Relaxed structures from a DFT study of a free-standing (101) film of 6 cation layers cut from polar orthorhombic (Pca21) ZrO2; polar axis c, with 3 H2O taken up on each face and 1 × (H⁺ taken off on the positive face and H⁺ added on the negative face) per 37 Å² cell

They can include metastable forms, forms that only their symmetry keeps from distorting, and reference structures, such as a clean host or a free molecule. Many lattices were held, and may come from another functional. Learned potentials proposed many of the starting structures, and made any amorphous part.

A film (12 H, 30 O and 12 Zr atoms), relaxed in r2SCAN+rVV10:
54
Lattice="5.0622 0 0 0 7.3253 0 0 0 28.2" pbc="T T F"
H 1.392 0.704 6.988
H 1.558 5.256 7.156
O 1.661 0.055 7.644
O 1.445 4.384 7.562
H 3.871 0.815 8.363
H 4.124 3.078 8.617
H 3.317 5.869 8.7
O 4.364 0.9 9.188
O 4.364 3.52 9.44
Zr 1.318 4.124 9.508
O 2.741 5.832 9.47
Zr 1.277 0.287 9.638
O 2.04 2.205 9.594
O 0.364 5.857 10.333
Zr 3.655 2.168 11.071
O 2.387 4.023 11.337
O 2.664 0.182 11.364
O 0.331 1.203 11.449
Zr 3.747 5.627 11.485
O 4.794 3.856 12.058
Zr 1.366 0.332 13.058
O 2.782 2.082 13.054
O 4.72 6.525 13.151
Zr 1.38 3.723 13.254
O 2.353 5.638 13.253
O 0.418 2.006 14.072
O 2.37 0.214 14.946
Zr 3.725 5.754 14.889
O 2.76 3.731 15.046
O 0.357 4.623 14.962
Zr 3.732 1.849 15.077
O 4.738 0.089 15.846
Zr 1.351 3.856 16.677
O 2.665 5.625 16.728
O 2.248 1.883 16.837
O 4.685 2.708 16.845
Zr 1.39 7.273 16.963
O 0.304 5.51 17.678
O 2.952 0.029 18.534
Zr 3.609 2 18.462
O 2.372 3.779 18.544
O 0.428 0.949 18.79
Zr 3.654 5.399 18.755
H 0.228 0.216 19.434
O 4.617 3.542 19.594
H 0.521 3.606 19.55
H 1.543 1.517 19.971
O 4.945 6.216 20.32
O 2.379 1.756 20.468
H 1.313 5.776 20.482
O 2.326 5.69 20.659
H 2.233 2.628 20.857
H 2.544 6.605 20.886
H 4.59 6.195 21.212

A film (12 H, 30 O and 12 Zr atoms), relaxed in r2SCAN+rVV10:
54
Lattice="5.0622 0 0 0 7.3253 0 0 0 28.3" pbc="T T F"
H 2.388 4.226 6.998
H 0.642 0.904 7.333
O 0.246 4.995 7.74
H 0.274 5.992 7.725
O 2.732 3.841 7.809
H 4.357 4.748 7.824
O 0.606 0.265 8.046
H 4.18 3.017 8.864
Zr 1.556 4.139 9.476
O 4.756 3.11 9.641
O 2.742 5.91 9.636
O 2.366 2.063 9.787
Zr 1.464 0.188 9.886
O 0.359 5.81 10.45
Zr 3.693 2.209 11.377
O 2.353 4.005 11.41
O 0.331 1.07 11.461
Zr 3.749 5.641 11.545
O 2.763 0.204 11.633
O 4.721 3.878 12.313
Zr 1.344 0.315 13.231
O 2.709 2.126 13.258
O 4.721 6.524 13.316
Zr 1.351 3.766 13.418
O 2.335 5.63 13.4
O 0.344 1.985 14.158
Zr 3.71 5.755 15.024
O 2.353 0.223 15.098
O 0.336 4.616 15.136
O 2.734 3.743 15.228
Zr 3.713 1.858 15.251
O 4.727 0.092 16.006
Zr 1.342 3.868 16.853
O 2.66 5.657 16.888
O 2.24 1.875 17.01
O 4.679 2.702 17.007
Zr 1.371 7.282 17.126
O 0.3 5.516 17.844
Zr 3.587 2.022 18.636
O 2.393 3.794 18.671
O 2.909 0.027 18.769
O 0.391 0.962 18.939
Zr 3.66 5.435 18.918
H 0.228 0.215 19.591
H 0.49 3.594 19.824
O 4.588 3.559 19.775
H 1.449 1.598 20.064
O 4.999 6.25 20.476
O 2.238 1.877 20.623
H 1.379 5.739 20.737
O 2.352 5.45 20.893
H 2.46 1.055 21.081
H 2.312 4.523 21.166
H 4.516 6.34 21.302

A film (12 H, 30 O and 12 Zr atoms), relaxed in r2SCAN+rVV10:
54
Lattice="5.0622 0 0 0 7.3253 0 0 0 28.4" pbc="T T F"
H 0.619 4.202 7.001
H 0.432 0.154 7.292
H 1.258 6.126 7.511
O 1.231 4.628 7.607
O 1.271 7.155 7.636
H 4.207 1.67 8.717
H 3.386 5.904 8.882
O 4.362 0.906 9.286
O 2.691 5.835 9.546
O 2.044 2.198 9.581
Zr 1.23 4.089 9.643
O 4.438 3.547 9.806
Zr 1.302 0.329 9.87
O 0.358 5.932 10.506
Zr 3.69 2.203 11.21
O 2.696 0.182 11.48
O 2.283 3.962 11.455
O 0.408 1.281 11.601
Zr 3.731 5.553 11.607
O 4.685 3.906 12.424
Zr 1.389 0.31 13.215
O 2.806 2.05 13.207
O 4.707 6.561 13.27
Zr 1.389 3.694 13.431
O 2.35 5.623 13.356
O 0.46 1.981 14.251
Zr 3.749 5.729 15
O 2.385 0.171 15.079
O 0.408 4.646 15.142
Zr 3.747 1.823 15.217
O 2.783 3.723 15.175
O 4.744 0.061 15.982
Zr 1.388 3.832 16.835
O 2.297 1.862 16.945
O 2.717 5.595 16.88
O 4.707 2.71 16.987
Zr 1.413 7.247 17.081
O 0.35 5.498 17.858
Zr 3.629 1.985 18.606
O 2.901 0.011 18.71
O 2.42 3.734 18.715
O 0.456 0.968 18.767
Zr 3.69 5.438 18.9
H 0.558 0.417 19.557
H 0.585 3.598 19.601
O 4.689 3.598 19.756
O 4.787 6.374 20.591
H 1.327 5.851 20.702
O 2.221 5.408 20.829
H 3.972 0.532 20.873
O 3.568 1.45 20.856
H 1.998 4.471 20.883
H 4.224 2.072 21.202
H 4.47 5.955 21.399

A film (12 H, 30 O and 12 Zr atoms), relaxed in r2SCAN+rVV10:
54
Lattice="5.0622 0 0 0 7.3253 0 0 0 28.6" pbc="T T F"
H 0.615 4.218 6.987
H 0.437 0.169 7.279
H 1.261 6.139 7.497
O 1.233 4.64 7.589
O 1.276 7.167 7.623
H 4.213 1.682 8.709
H 3.39 5.923 8.867
O 4.366 0.914 9.274
O 2.695 5.847 9.53
O 2.048 2.207 9.567
Zr 1.234 4.099 9.624
O 4.443 3.553 9.786
Zr 1.306 0.34 9.857
O 0.36 5.941 10.49
Zr 3.695 2.215 11.198
O 2.288 3.978 11.436
O 2.699 0.189 11.469
O 0.414 1.294 11.59
Zr 3.735 5.568 11.59
O 4.688 3.915 12.402
Zr 1.397 0.323 13.206
O 2.806 2.063 13.19
O 2.352 5.629 13.347
O 4.707 6.581 13.256
Zr 1.391 3.698 13.407
O 0.456 1.989 14.242
Zr 3.748 5.739 14.977
O 2.392 0.197 15.071
O 0.394 4.651 15.099
Zr 3.762 1.831 15.235
O 2.77 3.711 15.174
O 4.765 0.061 15.987
Zr 1.354 3.816 16.791
O 2.715 5.641 16.832
O 2.289 1.821 17.009
O 4.705 2.694 16.97
Zr 1.414 7.246 17.086
O 0.353 5.491 17.801
O 2.45 3.792 18.553
Zr 3.593 1.981 18.69
Zr 3.697 5.376 18.814
O 2.931 7.28 18.795
O 0.395 0.895 18.967
H 1.072 1.386 19.49
H 0.626 3.541 19.666
O 4.722 3.572 19.672
H 0.18 7.079 20.051
O 2.408 2.16 20.479
O 4.953 6.255 20.56
H 0.703 5.738 20.713
H 2.491 3.868 20.865
O 2.508 4.873 20.897
H 2.504 1.473 21.146
H 3.105 5.117 21.613
